Ba3Li (space group Fm-3m); PBEsol (remark: doubtful: the cell and its end members may not have kept one structure); enthalpy of mixing ΔH_mix with respect to pure Im-3m barium and Im-3m lithium: 121.7 meV/atom